{"compound": "barium strontium germanide BaSrGe3", "space_group": "Cmcm", "system": "(100)-oriented surface, 9.7 Å film", "method": "HISS", "electronic density of states near the Fermi level (within about 0.2 eV) [states/eV per atom]": 0.374}
{"compound": "platinum germanide PtGe2", "space_group": "Fm-3m", "method": "r2SCAN+SOC", "electronic density of states near the Fermi level (within about 0.2 eV) [states/eV per atom]": 0.361, "⟨vF⟩ [10⁵ m/s]": 7.254}
{"compound": "Mg-Cu-Zn compound Mg4CuZn", "space_group": "I422", "system": "(100)-oriented surface, 13.1 Å film", "method": "DFT-HSE06", "electronic density of states near the Fermi level (within about 0.2 eV) [states/eV per atom]": 0.353}
{"compound": "CrN", "space_group": "P63/mmc", "system": "(11-20) surface, 5.3 Å film", "method": "DFT (LDA)", "electronic density of states near the Fermi level (within about 0.2 eV) [states/eV per atom]": 0.804, "spin polarization near EF [%]": 2.93, "maximum local spin moment [Bohr magnetons]": 1.019}
{"compound": "Mg-Ta-Rh compound MgTaRh2", "space_group": "I4/mmm", "method": "rev-vdW-DF2", "electronic density of states near the Fermi level (within about 0.2 eV) [states/eV per atom]": 0.381, "⟨vF⟩ [10⁵ m/s]": 5.206}
{"compound": "Sr-Ca-La compound Sr2Ca4La", "space_group": "P3m1", "system": "(11-20)-oriented surface, 3.9 Å film", "method": "DFT-PBEsol", "electronic density of states near the Fermi level (within about 0.2 eV) [states/eV per atom]": 1.774}
{"compound": "Y-Rh-Au compound Y5RhAu4", "space_group": "P4/mmm", "system": "(110)-oriented surface, 9.9 Å film", "method": "DFT-r2SCAN", "remark": "doubtful", "electronic density of states near the Fermi level (within about 0.2 eV) [states/eV per atom]": 0.695}
{"compound": "Rh-Pd-Al compound Rh4PdAl5", "space_group": "P4/mmm", "system": "(110)-oriented surface, 4.2 Å film", "method": "DFT-PBEsol", "electronic density of states near the Fermi level (within about 0.2 eV) [states/eV per atom]": 0.613}
{"compound": "Ca-Rh-Pt-Ga compound CaRhPtGa2", "space_group": "P4/nmm", "method": "DFT-PBEsol", "remark": "doubtful", "electronic density of states near the Fermi level (within about 0.2 eV) [states/eV per atom]": 0.354}
{"compound": "Ti3Ga", "space_group": "Pmmn", "system": "(100) surface, 4.6 Å film", "method": "MS-B86bl", "electronic density of states near the Fermi level (within about 0.2 eV) [states/eV per atom]": 1.629}
{"compound": "titanium indium nitride Ti3InN", "space_group": "C2/m", "system": "(010)-oriented surface, 4.1 Å film", "method": "DFT-r2SCAN", "electronic density of states near the Fermi level (within about 0.2 eV) [states/eV per atom]": 0.996}
{"compound": "Zr-Co-Ga compound Zr2CoGa3", "space_group": "P63/mmc", "system": "(10-10)-oriented surface, 13.5 Å film", "method": "DFT-PBEsol", "electronic density of states near the Fermi level (within about 0.2 eV) [states/eV per atom]": 0.944}